DFT results

bare (110) face of NiAl, Ni atom (bonded to 4 C, and to 2 Ni and 2 Al of the surface) of intact adsorbed Ni(CO)4, coverage 1.08 per nm²
functional: r2SCAN ΔSCF on r2SCAN+rVV10 geometries
remark: its lab check passed, but had no case like this; partly dissociated, with a bond stretched by over 18%; at best metastable, as a reacted form is lower; less sure for a transition metal in a compound
Ni 2p3/2 core-level binding energy relative to E_F (calibrated against one experimental peak): 854.17 eV
Ni 2p3/2 chemical shift referenced to the substrate's own Ni 2p3/2 line: 1.30 eV
initial-state Ni 2p3/2 chemical shift referenced to the substrate signal: 1.27 eV
ΔBE_final(Ni 2p3/2) vs. substrate peak: 0.03 eV

HfZrO4 in Pc, La on Zr's site, polar orthorhombic phase, Hf and Zr in alternate (001) planes, charge +1, spin 1, about C1 symmetry, nucleus: Hf with 7 O at 2.02 to 2.31 Å, 5.14 Å from the atom with the most spin
functional: hybrid DFT (HSE06)
remark: a lower, rearranged state exists; the defect's images may have set the spin's place; the isotropic part lacks core polarization
A_iso(¹⁷⁷Hf): -12.9 MHz
¹⁷⁷Hf anisotropic hyperfine parameter b (A∥ = a + 2b): -0.53 MHz

an In dangling bond (backed by two P and one O) near the interface of Al2O3 on In-terminated InP(001), 0.5 Å into the InP from interface 1, the upper cation-terminated (001) face of InP against Al2O3, total charge +1, reaction: In-H + H in a bond of the channel → bare In + H2
functional: hybrid DFT (HSE06)
remark: one path at one site in one model; the bonds that change differ from those named; an end point may not be fully relaxed; not checked against measurements
initial state (IS) energy with the zero set at the noninteracting neutral dangling bond, gas-phase H2 and InP valence-band-edge hole: -1.64 eV
E_TS relative to isolated DB⁰ + H2(g) + h⁺ at the InP VBM: -0.31 eV
E_final − [E(isolated DB⁰) + E(H2, gas) + E(h⁺ at InP VBM)]: -1.50 eV

cobalt (Co) in Fm-3m, freestanding 0.4-nm-thick (111)-oriented thin film, 2 atomic layers, 300 K, current along [10-1]
functional: RPBE on rescaled PBEsol geometries
remark: not checked against measurements
ballistic conductance per unit width: 6.42 G₀/nm
ballistic conductance per unit cross-sectional area: 1.21 ×10¹⁵ S/m²
per-area ballistic conductance ratio (G/A)/(G/A)_bulk: 0.761
conductivity normalised by its bulk value at the same constant τ: 0.850
ratio of majority-spin to total ballistic conductance: 46 %

Ti in P63/mmc, randomly placed Al atoms on Ti sites, 12.0 per 100 lattice sites
functional: LDA on PBEsol geometries
N(E_F): 0.98 states/(eV atom)

reaction WF5(NCO)(g) + e⁻ → WF5⁺(g) + NCO(g) + 2e⁻
functional: ωB97M-V//ωB97X-D3(BJ)
remark: not checked against measurements
0 K thermochemical threshold energy: 12.73 eV

CH2CHCH2-precovered Rh(111) (3.0 CH2CHCH2 per nm²) with adsorbed HCO, 1.01 nm² cell
functional: optB88-vdW//rev-vdW-DF2
remark: the same calculation in rev-vdW-DF2 missed its lab check on clean surfaces
reaction energy to form it from the gases CH4, H2O and H2: 1.12 eV

CH2CHCHC adsorbed on Pt(111)
functional: optB88-vdW//rev-vdW-DF2
remark: the same calculation in rev-vdW-DF2 missed its lab check
formation energy referenced to gas-phase CH4 and H2: 3.54 eV

electron ionization of gaseous RhCl with loss of a neutral chlorine atom to leave Rh⁺ + 2e⁻
functional: CCSD(T)//ωB97X-D3(BJ)
remark: not checked against measurements; an atom's spin-orbit lowering may be too small
0 K thermochemical threshold energy: 10.90 eV

bare (110) face of RuAl, surface Ru atom (bonded to 6 Al and 4 Ru, and to C and Si of the adsorbate; 0.3 Å above the adsorbate-free surface's top heavy atom) beside reacted SiMe3F (split into C2H6FSi (on Ru) and CH3 (on Ru)), coverage 1.00 per nm²
functional: r2SCAN on r2SCAN+rVV10 geometries
remark: other products may be lower
Bader charge on Ru in the ground state: -1.50 e
net Bader charge of the core-ionized ruthenium atom, core-hole charge included: -1.44 e

hydroxylated ZrO2(-111) in the monoclinic phase, with 4.5 bridging OH/nm², reaction Zr(NMe2)4 → Zr(NMe2)3* + NMe2* (with further changes of bonds; Zr(NMe2)4 = tetrakis(dimethylamido)zirconium), 1.33 nm² cell
functional: r2SCAN+rVV10
remark: this method missed its lab check on barriers; a lower path may exist; includes a rearrangement of the surface
activation barrier from the adsorbed state: 1.43 eV

non-crystalline InGaZnO4 formed by cooling at 3 kelvin per picosecond, Ga atom (bonded to 4 O; 3.95 Å from the defect) at an O vacancy holding two H (charge +2; as one H on metal and a hydroxyl; the missing O was bonded to 2 In and 1 Ga; nearest metals Ga at 1.9 Å, In at 2.0 Å, In at 2.3 Å, Ga at 3.3 Å and Zn at 3.6 Å)
functional: LAK on r2SCAN geometries
remark: such values missed their lab check; a learned potential made the glass
⁷¹Ga QCC (C_Q): -13.5 MHz

dissociation of HfCl2* into HfCl* and Cl* on the Si-terminated HfSi(210) surface (lattice parameters b < c < a)
functional: rev-vdW-DF2
Hf-Cl bond length in the transition state (breaking bond): 3.23 angstrom
abs(ν_imag) at the TS, rigid slab: 74 cm⁻¹
Bader charge on the adsorbate in the transition state (net): -0.15 e
ΔZPE‡ (forward): -0.02 eV

rutile stannic oxide, interstitial Li diffusion, path: the lowest for long-range travel along one line, charge +1
functional: DFT-PBEsol
remark: not checked against measurements
E_m: 0.11 eV
volume of migration, defined as +∂E_m/∂p: -0.7 Å^3
strain derivative of the migration barrier for biaxial strain in the (001) plane (tensile positive): -2 meV/%
min. dE_m/dε over orientations (uniaxial stress ∥ [100], tensile ε > 0): -21 meV/%
maximum strain derivative of the migration barrier over orientations, uniaxial stress along [100] (tensile strain positive): 20 meV/%

a single W adatom on Cu(111)
functional: r2SCAN+rVV10
nearest Cu neighbor distance in the transition-state geometry of the most favorable hop: 2.46 angstrom
height h at the TS of the most favorable hop, above the top atom of the clean surface: 1.95 angstrom
Bader charge at the transition state of the lowest-barrier hop: 0.27 e
adatom spin moment magnitude (Hirshfeld) at the lowest-barrier hopping saddle point: 3.76 μ_B

anatase-phase TiO2 with 1 Ga substituted for Ti and 1 H inserted interstitially in a cell of 8 formula units, lowest arrangement found, stress-free, space group P1, the ideal anatase cell's axes a ≤ b
functional: DFT (LDA)
remark: not checked against measurements
a-axis length: 3.725 angstrom
b lattice parameter: 3.735 angstrom
unit-cell edge length c: 9.551 angstrom
volume per formula unit: 33.22 Å^3
max. cell-angle deviation from 90°: 0.4 °

wurtzite GaN with Mg on 8.33% of the cation sites and O on 8.33% of the anion sites, stress-free, one quasi-random Ga44Mg4N44O4 cell
functional: DFT-PBEsol
remark: not checked against measurements
thickness coupling coefficient kt²: 2.0 %

wurtzite AlN co-doped with Be (25% of cation sites) and Ge (25% of cation sites), stress-free, one quasi-random Al24Be12Ge12N48 cell, single domain
functional: r2SCAN+rVV10
remark: this method missed its lab check
piezoelectric tensor component d33: 2.9 pm/V
piezoelectric tensor component d31: -1.2 pm/V
piezoelectric tensor component d15: -1.6 pm/V
clamped-film piezoelectric coefficient d33,f along c: 2.36 pm/V

polar orthorhombic (Pca21) HfO2 with Al on 6.25% of the cation sites and compensating vacancies on 1.56% of the O sites, (001) film at -2% biaxial strain, one quasi-random Hf30Al2O63 cell
functional: HSE06 on r2SCAN+rVV10 geometries
remark: not checked against measurements
theoretical E_g (counting any defect levels): 5.5 eV

ZnO (P63mc) with I on 2.78% of the O sites (1.2×10²¹ cm⁻³), periodic array of neutral dopants, at the undoped r2SCAN lattice, no spin-orbit coupling
functional: TASK on r2SCAN geometries
remark: not checked against measurements
Fermi level position above the CBM: 1.135 eV

Ce-doped polar orthorhombic HfO2 (Pca2₁) with Ce on 6.25% of cation sites, (111) film at 0% biaxial strain, one quasi-random Hf30Ce2O64 cell, lowest unconstrained path found for polarization reversal in 32 formula units
functional: DFT (LDA)
remark: not checked against measurements
switching barrier E_b: 54.5 meV per formula unit

gaseous PtMe2(cod), name: (1,5-cyclooctadiene)dimethylplatinum
functional: binary-encounter-Bethe (BEB) theory on Hartree-Fock orbitals with an ωB97M-V threshold
remark: not checked against measurements; Hartree-Fock's electronic state may differ from DFT's
electron collisional ionisation rate coefficient in a Maxwellian plasma with kT_e = 2 eV: 9.9e-16 m³/s
electron collisional ionisation rate coefficient in a Maxwellian plasma with kT_e = 3 eV: 7e-15 m³/s
electron collisional ionisation rate coefficient in a Maxwellian plasma with kT_e = 5 eV: 4.2e-14 m³/s
electron collisional ionisation rate coefficient in a Maxwellian plasma with kT_e = 10 eV: 2.1e-13 m³/s

copper dialuminide (CuAl2) in I4/mcm, freestanding 0.57-nm-thick (110)-oriented thin film, 5 atomic layers, both faces Al-terminated and cut 1.35 Å above the next Al layer
functional: DFT (r2SCAN)
remark: this method missed its lab check on elements' work functions
electron work function: 4.48 eV

the reaction COH* → OH* + C* on Mo/Si-terminated tetragonal MoSi2(110)
functional: optB88-vdW//rev-vdW-DF2
remark: not checked against measurements
energy change of the surface reaction, each species adsorbed on its own: -0.80 eV

hydroxylated monoclinic HfO2(-111) surface (2.3 terminal OH/nm², 2.3 bridging OH/nm²), surface O atom (bonded to H and Hf, and to W of the adsorbate; donating an H bond to O; 0.1 Å above the adsorbate-free surface's top heavy atom) beside intact adsorbed WF6, coverage 0.76 per nm²
functional: r2SCAN on r2SCAN+rVV10 geometries
Bader charge on O in the ground state: -1.23 e
net Bader charge of the core-ionized oxygen atom, core-hole charge included: -0.97 e

diamond cubic Si in Fd-3m, interstitial B, net spin 1 μB at charge 0 and 0 μB at charge -1
functional: HISS + one-dimensional multiphonon theory with HSE06 coupling
remark: one charge is never the lowest (negative U); such values missed their lab check badly, and real capture can be far faster
electron capture cross section by direct multiphonon emission at 300 K for the defect in charge state 0: 1.4e-14 cm²

the gas-phase dissociative ionization e⁻ + ZnMe(OiPr) → ZnMe⁺ + OiPr + 2 e⁻
functional: r2SCAN-D4//ωB97X-D3(BJ)
remark: not checked against measurements
0 K thermochemical threshold energy: 11.09 eV

amorphous In-Ga-Zn oxide (In:Ga:Zn = 10:1:1), In atom (bonded to 6 O at 2.05 to 2.49 Å), defect-free, quenched sample 4
functional: r2SCAN with semicore states
remark: such values missed their lab check, which had only other elements; a learned potential made the glass
¹¹⁵In quadrupolar coupling constant C_Q: -215 MHz

dissociative electron attachment to gas-phase TiH2 yielding TiH⁻ + H
functional: ωB97M-V//ωB97X-D3(BJ)
remark: not checked against measurements
0 K thermochemical threshold energy: 2.07 eV

α-quartz silicon dioxide, complex formed by C on the O site and Hf on the Si site, charge +1, C1 symmetry, local vibrational mode: the only one, mainly a stretch of O-C
functional: DFT (r2SCAN)
fractional contribution of the defect's carbon atom to the kinetic energy of the mode: 0.58
fractional contribution to the kinetic energy of the mode from one oxygen atom located 1.37 Å from the defect carbon: 0.30
fractional contribution to the mode kinetic energy from a Si neighbour 1.80 Å away from the C of the defect: 0.03
angle between the c axis and the displacement of the defect C atom: 44 °

clean Ru(0001), reaction C5H9O2* → C5H9O* + O* at a full inhibitor layer of pivalic acid (bound by tBuCOOH → C5H9O2* + ½ H2; 3.8 per nm²), 1.57 nm² cell
functional: r2SCAN+rVV10
net Bader charge of the reacting Ru atom at the TS: 0.24 e
net Bader charge of the reacting C atom at the TS: 0.85 e
net Bader charge of the reacting O atom at the TS: -0.90 e

dissociation of adsorbed SiI3CH3 into SiI2CH3* and I* on Si-terminated t-WSi2(112) (tetragonal)
functional: RPBE//rev-vdW-DF2
E_TS relative to the gas-phase reactant: 0.62 eV